Cu3Cd2SbO6 (#12) (temperature: 300, grain: 50) was studied in Boltzmann equation in PET-MAD, on a structure that the potential relaxed and DFT didn't, where its MLIP-BTE fraction of phonon thermal conductivity arising from intermode tunneling at 300 K equals 5.00 %, its Γ_4ph/Γ_total of heat-carrying modes (300 K, BTE, ML potential) equals 15.0 %, its cutoff MFP giving half of the total lattice thermal conductivity at 300 K by the BTE with a machine-learned force field equals 30.8 nm, its phonon thermal conductivity along a at 300 K from the BTE with MLIP force constants equals 4.51 W/mK, its κph,b (300 K, MLIP + BTE) equals 2.82 W/mK and its c-axis phonon thermal conductivity κph at T = 300 K (Boltzmann transport equation, MLFF) equals 7.25 W/mK.
Within r²SCAN, KNaTaWO6 (#123) is found to have a volume of 12.2 Å^3/atom.
Within r²SCAN, the (2 0 1) face of zinc sulfide (ZnS) (#136) is found to have a specific surface energy of 0.51 J m-2.
Rb2KAg9Au6 (#191) was studied in r²SCAN, where its density equals 9.83 g cm⁻³, its decomposition energy ΔEd (compound minus competing phases) equals 46 meV/atom and its density of states at the Fermi energy equals 0.20 per eV per atom.
Within r²SCAN, Zr2MoTc3 (#63) is found to have a density of 9.14 g cm⁻³, a cohesive energy per atom of 6.27 eV atom⁻¹ and a density of states at the Fermi energy of 0.894 per eV per atom.
NiGeS (#61) was studied in r2SCAN+rVV10, where its κ-weighted median phonon MFP (r2SCAN, BTE, 300 K) equals 82.1 nm and its τ_4ph⁻¹/τ_tot⁻¹ for heat-carrying modes (r2SCAN-BTE, T = 300 K) equals 3.0 %.
ZnIn2SnP4 (#111) was studied in r²SCAN, where its incompressibility equals 71 GPa.
Within r2SCAN+D4, Ta2O3(SeO3)2 (C2/m) is found to have an εs of 30.2.
ScHfB4 (Pmma) was studied in r²SCAN, where its shear modulus μ equals 233 GPa and its Young's modulus equals 521 GPa.
MnGe2O6 (#136) was studied in r2SCAN+U, where its incompressibility equals 251 GPa.
Cs2Cd3Te4 (#72) (temperature: 300) was studied in r2SCAN+rVV10, where its lattice contribution to the thermal conductivity at 300 K, maximized over direction (Boltzmann equation, r2SCAN functional) equals 0.60 W/mK, its κL (avg., isotopically pure, 300 K, r2SCAN-BTE) equals 0.54 W/mK, its τ_4ph⁻¹/τ_tot⁻¹ for heat-carrying modes (r2SCAN-BTE, T = 300 K) equals 14.0 %, its κ-weighted median phonon MFP (r2SCAN, BTE, 300 K) equals 12.7 nm, its r2SCAN phonon thermal conductivity in the a direction at 300 K from Boltzmann transport theory equals 0.56 W/mK and its κL along b at 300 K (r2SCAN, phonon BTE) equals 0.60 W/mK.
CrB4 (Pnnm) was studied in r²SCAN, where its ρph(300 K) along the best-conducting direction (r2SCAN, SOC-corrected where applicable) equals 10.91 μΩ-cm.
Within DD-r2SCANH with spin-orbit coupling, silver tricyanomethanide (AgC4N3) (#46) is found to have a lowest direct band-to-band transition energy minus band gap in DD-r2SCANH of 0.07 eV.
CaCdTi2O6 (#11) was studied in r2SCANh, where its high-frequency dielectric constant equals 5.56, its lowest optical phonon frequency at Γ equals -87 cm-1 and its highest zone-centre phonon wavenumber with the longitudinal-optical (LO) correction equals 817 cm-1.
Within r²SCAN, LiNi12O13 (#148) is found to have a ΔHf of -1.22 eV atom⁻¹.
Ag2Zn2Fe(PO4)3 (#9) was studied in GGA-PBEsol, where its volume equals 11.0 Å^3/atom.
Within r²SCAN, Sn13O24 (#84) is found to have a volume of 12.8 Å^3/atom.
Within strained cells' levels (r2SCAN, without spin-orbit coupling), Zr3Pt3Sb4 (#220) is found to have a CBM deformation potential E_def of 0.4 eV.
Within r²SCAN, BePt4S5(1 0 2) (#115) (remark: may be polar) is found to have a specific surface energy of 1.18 J m-2.
Within r2SCAN+rVV10, indium monosulfide (InS) (#160) is found to have an incompressibility of 31 GPa.
Within r²SCAN, FePd4(1 2 1) (#87) is found to have a specific surface energy of 1.52 J m-2.
Within r2SCAN+U, Ni4TaNb4Sb3O24 (#35) is found to have a density of 6.28 g cm⁻³ and a decomposition energy ΔEd (compound minus competing phases) of 13 meV/atom.
Within r2SCAN0, Sr2MgF6 (#164) is found to have a computed Eg of 11.08 eV.
Sc4ZrAu5(0 1 0) (#12) was studied in r²SCAN, where its workfunction equals 3.71 eV.